DFT results

Task: estimate the r2SCAN+rVV10 result for Bi3Ni2 [R-3c, #167].
Answer: shear modulus 36 GPa and tensile modulus 95 GPa

Task: estimate the r2SCAN meta-GGA result for Cu13Ni3 [C2/m, #12].
Answer: mean atomic volume 11 Å³/atom

Task: estimate the r2SCAN meta-GGA result for a (112)-oriented AlPt3Ni12 surface [P4/mmm, #123].
Answer: E_surf 2.2 J m⁻²

Q: What does phonons at Γ and the response to a field (r2SCAN+rVV10) give for Sr2SbBr [R-3m, #166] (temperature: 900, bands: hse06, carriers: holes, doping: 19)?
A: The εs (AMSET input) is 12.4 and the effective energy of the polar optical phonons is 17 meV.

Task: estimate the r2SCAN+rVV10 result for ScRh5 [Cmmm].
Answer: ωp,mid/ωp,max (principal values) 0.97, solar absorptance of a flat surface 27 %, visible light transmission (VLT) at 10 nm film thickness 13 %, negative of the ratio of the real to the imaginary part of the permittivity at 633 nm 0.52, optical reflectivity at a wavelength of 633 nm 72 % and 633 nm reflectivity contrast between light polarizations 3 points

Q: What does HSE06, on the structure from r2SCAN+U give for MgFeO4B warwickite?
A: The optical dielectric constant is 3.64.

Q: What does r2SCAN+rVV10 give for Bi2CuZr6 [P-62m, #189]?
A: The formation enthalpy is -0.4 eV per atom.

Task: estimate the r2SCAN, of the electrons alone, at long wavelengths result for AlGa3O6 [R-3, #148].
Answer: optical anisotropy Δn 0.025 and refractive index 1.936